Simulation summary

r2SCAN+rVV10 run on single H2 molecule on a suspended graphene membrane with one hydrogen-passivated pore (six atoms of one ring removed, 6 edge sites, one H per site), in the physisorbed state finished: maximum displacement magnitude u_max among sheet atoms = 0.03 Å, net spin moment = 0.00 Bohr magnetons
r2SCAN+rVV10 run on single H2S molecule on a pristine freestanding hexagonal SiO2 bilayer, in the physisorbed state finished: maximum displacement magnitude u_max among sheet atoms = 0.02 Å, net spin moment = 0.00 Bohr magnetons